Computed values

| compound | symmetry | system | functional | remark | result |
|---|---|---|---|---|---|
| AsIn3N2 | Imm2 | +1% biaxial strain in the (001) plane | SevenNet-l3i5 (machine-learned potential) | - | energy relative to the unstrained structure 0.950 meV/atom; average in-plane normal stress (+ tensile, − compressive) 0.768 GPa |
| niobium dioxide (NbO2) | I41/amd | +0.5% uniaxial strain along [110] | PET-MAD-S 1.6 (machine-learned potential) | - | energy relative to the unstrained structure 0.207 meV/atom; σ (uniaxial, tension positive) 1.106 GPa |
| δ-zinc dichloride | - | -0.8% uniaxial strain along [010] | GGA-PBEsol | - | energy relative to the unstrained structure 0.083 meV/atom; σ (uniaxial, tension positive) -0.050 GPa |
| NbO4V | Cmmm | +1% biaxial strain in the (001) plane | PET-OMat-S (machine-learned potential) | - | energy relative to the unstrained structure 2.070 meV/atom; average in-plane normal stress (+ tensile, − compressive) 2.799 GPa |
| Ag2CuSn | Pmm2 | +0.8% biaxial strain in the (001) plane | GGA-PBEsol | doubtful | energy relative to the unstrained structure 0.651 meV/atom |
| AsIn2P | P-4m2 | +2.4% biaxial strain in the (001) plane | PET-OMAD-S (machine-learned potential) | - | energy relative to the unstrained structure 6.909 meV/atom; average in-plane normal stress (+ tensile, − compressive) 1.689 GPa |
| Ga3Al3NAs5 | Pm | +1.2% uniaxial strain along [001] | GFN1-xTB (tight binding) | - | energy relative to the unstrained structure 0.825 meV/atom; σ (uniaxial, tension positive) 1.059 GPa |
| SbBN2 | C2/m | +2.4% biaxial strain in the (100) plane, other dimensions held | rVV10 | - | energy relative to the unstrained structure 18.24 meV/atom; average in-plane normal stress (+ tensile, − compressive) 8.218 GPa |
| As2GaIn3Sb2 | R3m | +1% uniaxial strain along [11-20], other dimensions held | PET-OMat-S (machine-learned potential) | - | energy relative to the unstrained structure 0.672 meV/atom; σ (uniaxial, tension positive) 0.706 GPa |
| CoNi2PtSi4 | Pm | -0.8% uniaxial strain along [100] | SevenNet-0 (machine-learned potential) | - | energy relative to the unstrained structure 0.247 meV/atom; σ (uniaxial, tension positive) -0.788 GPa |
| Co4Si4TiV2Zr | Pm | +2% biaxial strain in the (001) plane, other dimensions held | PET-OMat-S (machine-learned potential) | - | energy relative to the unstrained structure 12.41 meV/atom; average in-plane normal stress (+ tensile, − compressive) 7.350 GPa |
| Mo4Re | C2/m | -0.5% biaxial strain in the (001) plane | GGA-PBEsol | doubtful | energy relative to the unstrained structure 1.140 meV/atom |
| In2N5Sc3 | I4/mmm | +3% biaxial strain in the (001) plane, other dimensions held | MACE-MPA-0+D3(BJ) (machine-learned potential) | - | energy relative to the unstrained structure 27.67 meV/atom; average in-plane normal stress (+ tensile, − compressive) 11.58 GPa |
| AgCuMg | Imma | -1% uniaxial strain along [010] | EAM (force field) | - | energy relative to the unstrained structure 0.426 meV/atom; σ (uniaxial, tension positive) -0.792 GPa |
| CLi4O6Ti | C2 | -3% biaxial strain in the (001) plane | MACE-MPA-0 (machine-learned potential) | - | energy relative to the unstrained structure 7.524 meV/atom; average in-plane normal stress (+ tensile, − compressive) -3.938 GPa |
| cubic ClCsO4 | - | +0.5% uniaxial strain along [110] | r²SCAN | - | energy relative to the unstrained structure -0.026 meV/atom; σ (uniaxial, tension positive) 0.077 GPa |